When ordered Ge0.875Si0.125 (P3m1, No. 156) (+1% biaxial strain in the (0001) plane) is calculated with PBEsol, the softest optical mode frequency at q = 0 (negative if unstable) is 48.53 cm-1.
When NbTaLiCsO6 (R3m, No. 160) is calculated with MACE-MPA-0+D3(BJ) (machine-learned potential), the softest optical mode frequency at q = 0 (negative if unstable) is 72.39 cm-1.
We ran GFN1-xTB (tight binding) on Ga6P4AsSb (Cm) and found that its softest optical mode frequency at q = 0 (negative if unstable) is 31.75 cm-1.
When hcp Hf (+0.75% biaxial strain in the (10-10) plane) is calculated with PBE, the softest optical mode frequency at q = 0 (negative if unstable) is 84.99 cm-1.
We ran LDA on GeSiO4 (Cmmm) (+3% shear strain between [001] and [010]) and found that its softest optical mode frequency at q = 0 (negative if unstable) is 180.9 cm-1, its mean clamped-ion dielectric constant is 3.845 and its directionally averaged long-wavelength refractive index is 1.961.
When In2AlSbAs2 (P3m1) (+1.6% biaxial strain in the (0001) plane, other dimensions held) is calculated with PET-OMat-S+D3(BJ) (machine-learned potential), the softest optical mode frequency at q = 0 (negative if unstable) is 30.61 cm-1.
We ran PET-MAD-S 1.6 (machine-learned potential) on Al10W3MoTi2 (P4mm, No. 99) and found that its softest optical mode frequency at q = 0 (negative if unstable) is 59.41 cm-1.
When Zn2HfSnO6 (R3) (at 16 GPa) is calculated with PBEsol, the softest optical mode frequency at q = 0 (negative if unstable) is 117.3 cm-1, the mean clamped-ion dielectric constant is 4.547, the directionally averaged long-wavelength refractive index is 2.132 and the extraordinary minus ordinary refractive index is -0.057.